Calculated properties

Calculations on oxygen-vacancy–fluorine complex near the interface of an amorphous Al2O3 film on amorphous In3GaZn2O8 (1.3 angstroms inside the Al2O3 (amorphous) from interface 1) with DFT-r2SCAN (remark: one site in one model; shallow levels aren't counted) yield an equilibrium charge state over the entire bandgap of amorphous In3GaZn2O8 of 1 e.

With DFT-r2SCAN, we obtain for an O vacancy near the interface of amorphous HfO2 on amorphous In3GaZn2O8 (0.1 Å into the amorphous HfO2 from interface 1) (remark: one site in one model; shallow levels aren't counted; a lower structure may be missing) an equilibrium charge state over the entire bandgap of amorphous In3GaZn2O8 of 2 e.